- SrLaMo₂O₆ (Imm2): r2SCAN V/N 12.9 Å^3/atom